Calculated properties

formula, system, functional, remark, vertical (+2 → +1) level relative to the valence band maximum of 4H-SiC [eV], "structural relaxation energy after vertical charging, q = +2 to q = +1 [eV]", vertical (+1 → +2) level relative to the valence band maximum of 4H-SiC [eV], "structural relaxation energy after vertical charging, q = +1 to q = +2 [eV]", ΔQ = (Σ m_i ΔR_i²)^½ between charge states +2 and +1 [amu^½ Å]
interstitial C near the nitrided SiO2/4H-SiC(11-20) interface, "4H-SiC, 7.3 Å in from interface 2, coordinated by 1 C and 2 Si when charged +2 and by 1 C and 3 Si when charged -2", HSE06, one site in one model; this method missed its lab check; includes rebonding, 1.47, 0.59, 0.19, 0.68, 15.4